{"formula": "Mo(PF₃)₃(ads) on hex. MoSi₂(101̄1) (Si-term.)", "xc": "rev-vdW-DF2", "shortest adsorbate-to-substrate Mo–Si bond distance [angstrom]": 2.53, "shortest Mo_ads–Mo_surf distance [angstrom]": 3.14, "d_max(Mo-P) within the adsorbate [angstrom]": 2.36, "d_max(F-P) within the adsorbate [angstrom]": 1.59}